DFT results

Al4Hf2ZrC6 (aluminum hafnium zirconium carbide) [R-3m], neutral H at an interstitial site (H(i)), 52-atom host supercell | BLYP | density of states within about 0.4 eV of the Fermi level: 0.095 states/eV per atom
intermetallic SrAg2InGa [Imm2], neutral Ga interstitial (Ga(i)), 25-atom host supercell | MS-B86bl | density of states within about 0.4 eV of the Fermi level: 0.395 states/eV per atom
layered perovskite VSr2O4, substitutional Ru on the vanadium site (Ru(V)), site fraction 1/5 | OFR2 | density of states within about 0.4 eV of the Fermi level: 0.242 states/eV per atom | spin polarisation near the Fermi level: 71.87 % | net spin moment of the cell: 2 μB | largest spin moment on one atom: 0.627 μB
WNb3SeTe7 [Cm], substitutional As on the Se site (As(Se)), site fraction 1/4 | hybrid DFT (HSE06) (remark: doubtful: the cells may differ in a second way, such as a distortion that only some of them made, so their differences needn't come from the stated change) | density of states within about 0.4 eV of the Fermi level: 0.486 states/eV per atom
intermetallic MgIrCoAl [F-43m], substitutional Zn on the Co site (Zn(Co)), site fraction 1/8 | PBEsol+SOC | density of states within about 0.4 eV of the Fermi level: 0.598 states/eV per atom | net spin moment of the cell: 0.498 μB | largest spin moment on one atom: 0.510 μB | largest orbital moment on one atom, in size: 0.008 μB
ordered PtS0.6SeTe0.4 [P3m1], substitutional Bi on the Se site (Bi(Se)) (site 5 of 5), Bi doping level: 5% | r2SCAN+D3(BJ) | density of states within about 0.4 eV of the Fermi level: 0.248 states/eV per atom
Sr2MnPt3Si4 [C222], Cu substituting for Pt (4-fold site), 1 in 9 | DFT (r2SCAN) | density of states within about 0.4 eV of the Fermi level: 0.414 states/eV per atom | spin polarisation near the Fermi level: 1.41 % | net spin moment of the cell: 10.46 μB | largest spin moment on one atom: 3.701 μB
SrCuGaN (strontium copper gallium nitride) [P4/nmm], neutral Sr vacancy defect (Vac(Sr)), 32-atom host supercell | r2SCAN+SOC | density of states within about 0.4 eV of the Fermi level: 0.225 states/eV per atom